Computed values

scheelite SrWO4 in I41/a was studied in DFT-r2SCAN, where its lowest zone-center optical phonon frequency (negative if imaginary) equals 75.02 1/cm.